- monoclinic ZrO2 (P21/c), F on O's site next to interstitial H, charge +1, spin 1/2, on the O site with 3 Zr at a mean 2.09 Å, about C1 symmetry, nucleus: Zr with 7 O at 2.05 to 2.25 Å, 3.34 Å from the atom with the most spin: r2SCAN on HSE06 geometries (remark: hardly checked against measurements for such a metal; this charge is never the stable one; the orbital term is left out, and may be large; the isotropic part lacks core polarization; in a test radical the isotropic part was over 25% off the all-electron value) ⁹¹Zr anisotropic hyperfine coupling constant b (A∥ = a + 2b) 1.09 MHz
- ordered Hf0.5Zr0.5O2 (No. 7), vacancy–vacancy defect pair (Vac_Zr–Vac_O), polar orthorhombic phase, Hf and Zr in alternate (001) planes, charge -3, spin 1/2, on the O site with 1 Hf and 2 Zr at a mean 2.11 Å, about C1 symmetry, nucleus: Zr with 6 O at 2.00 to 2.28 Å, with the most spin: r2SCAN on HSE06 geometries (remark: the isotropic part lacks core polarization; in a test radical the isotropic part was over 25% off the all-electron value) ⁹¹Zr anisotropic hyperfine coupling constant b (A∥ = a + 2b) -13.6 MHz
- zircon (ZrSiO4), Zr vacancy defect, charge +1, spin 1/2, about C1 symmetry, nucleus: Zr with 8 O at 2.00 to 2.38 Å, 2.38 Å from the atom with the most spin: HSE06 hybrid DFT (remark: the state is in doubt; the isotropic part lacks core polarization) ⁹¹Zr anisotropic hyperfine coupling constant b (A∥ = a + 2b) 0.31 MHz